Within MACE-MPA-0 (machine-learned potential), TiO2(B) in C2/m (+1.5% shear strain between [001] and [010]) is found to have a strain energy Es of 0.551 meV/atom and a shear stress τ of 0.959 GPa.